Computed values

AgCo2Al3 [P4/mmm]
functional: r2SCAN meta-GGA
DOS near EF (about ±0.4 eV): 0.442 states/eV per atom
maximum phonon frequency at Γ (simulation cell): 383.5 1/cm

In4B2As3Sb3 [P3m1], keeping the Ga4B2As3Sb3 lattice
functional: DFT (PBEsol)
DOS near EF (about ±0.4 eV): 0.243 states/eV per atom

ZrPtSTeSe2 [Cm]
functional: DFT-LDA
DOS near EF (about ±0.4 eV): 0.218 states/eV per atom

YLuCo2 [Pm]
functional: DFT-LDA
DOS near EF (about ±0.4 eV): 1.125 states/eV per atom

Pt9AlGa2 [P-3m1]
functional: mBEEF
DOS near EF (about ±0.4 eV): 0.504 states/eV per atom
mixing enthalpy with respect to Pm-3m Pt3Al and Pm-3m Pt3Ga: 1.167 meV per atom

TiCo5S6 [P-31m]
functional: DFT (PBEsol)
DOS near EF (about ±0.4 eV): 0.833 states/eV per atom
Hill shear modulus: 41.96 GPa
E_VRH: 116.7 GPa
maximum phonon frequency at Γ (simulation cell): 400.9 1/cm
Poisson's ratio (Voigt–Reuss–Hill average): 0.390
longitudinal sound velocity vl (polycrystalline): 6.255 km s⁻¹

Ti8NbVCo2 [I4/mmm], +3% isotropic strain within the (001) plane
functional: r2SCAN meta-GGA
DOS near EF (about ±0.4 eV): 1.498 states/eV per atom

Ta3AlC2 [P63/mmc], +1.5% uniaxial strain along [1-100]
functional: AM05
DOS near EF (about ±0.4 eV): 0.209 states/eV per atom

Sc4InAl [Amm2]
functional: r2SCAN meta-GGA
DOS near EF (about ±0.4 eV): 1.070 states/eV per atom

Ge3SbGaTe6 [R3m]
functional: DFT-LDA
DOS near EF (about ±0.4 eV): 0.349 states/eV per atom

ZrTi5Sn2 [I4/mmm]
functional: OFR2
DOS near EF (about ±0.4 eV): 1.362 states/eV per atom

CdPbGeO4 [Pmc21]
functional: r2SCAN+rVV10
DOS near EF (about ±0.4 eV): 0.092 states/eV per atom